When the reaction SiH2* → SiH* + H* (decomposition of an adsorbed fragment; the group's H moves to a surface Si atom that is two bonds from its site) bridging the two atoms of one dimer (Si and Si) on otherwise clean Si(001)-2×1, with one Ge atom in the nearest like top site that isn't bonded to the site (2.36 nm² cell) is calculated with r²SCAN+rVV10 (remark: the path was followed in a higher electronic state), the ZPE correction to the reaction energy is -0.02 eV.
When the etch step Cl(g) → Cl (on the site's own Si), with the surface's Si-Si and Si-Si (the named bond) parted (the first reaction of Cl• near the Si-Si back bond of (*Si)2SiCl2; once the site has reacted with 1 Cl2) on Si(111) capped by a monolayer of Cl, one on each topmost Si (surface unit cell of 1.15 nm²) is calculated with r²SCAN+rVV10 (remark: an adsorbed atom starts beneath the surface; includes the strain of a crowded layer; its electronic state is in doubt; without the halogen atom's spin-orbit coupling), the zero-point energy correction to the reaction energy, from separated reactants to product is 0.00 eV.
When the etch step (*N)2(*NH)SiF + CH2F2(g) → (*N)2SiF2 + *NH(CH2F) (CH2F2 breaking the Si-N back bond (to *NH)) on β-Si3N4(0001) passivated by 6.0 NH2 and 6.0 NH per nm² (surface unit cell of 1.50 nm²) is calculated with r²SCAN+rVV10 (remark: other bonds change too), the zero-point energy correction to the reaction energy, from separated reactants to product is 0.07 eV.
When the etch step (*O)3SiF + HF(g) + H2O(g) → (*O)2SiF2 + *OH + H2O(g) (HF breaking the Si-O back bond, with H2O as the proton's relay) on a-SiO2 with a free-OH surface coverage of 1.4 groups/nm² (Si site, starting coordination 1 F (1.58 Å) + 3 O (1.62, 1.64, 1.66 Å), rupture of the 1.66 Å bond, lateral cell area 1.45 nm²) is calculated with r²SCAN+rVV10 (remark: one patch of a glass that a learned potential made; one site of one small amorphous model; other bonds change too; the surface is metastable, as it has a lower form), the ZPE contribution to the overall reaction energy (reactants and products both separated) is 0.12 eV.